Compound	Case	Method	Remark	Nearest-neighbour distance d_NN of Mg (neighbour: C), charge -1 [Å]	Nearest-neighbour distance d_NN of Mg (neighbour: C), charge -2 [Å]
diamond (C)	Mg_i center	HSE	this charge state isn't settled	1.82	1.81